compound	system	method	remark	activation barrier with respect to the separately adsorbed reactants [eV]
reaction Rh(acac)(CO)2* + H* → Rh(CO)2* + Hacac* on Si-terminated MnP-type RhSi(011) (axes b < a < c)	Hacac: acetylacetone (enol), acac: acetylacetonate	optB88-vdW//rev-vdW-DF2	the same calculation in rev-vdW-DF2 missed its lab check; only an estimate, as no saddle converged	0.83